## Si, oxygen–indium defect pair (O_i–In_Si), net spin 1 μB at charge 0 and 0 μB at charge -1
HISS results
remark: the pair isn't bound at some charges; such values missed their lab check
Eem^vert (e⁻ capture, initial q = 0): 0.52 eV
vertical photoionisation energy for electron release from charge state -1: 1.27 eV
vertical emission energy for radiative capture of a hole by the defect in charge state -1: 0.15 eV
vertical absorption energy for exciting a valence band electron to the defect at charge 0: 0.90 eV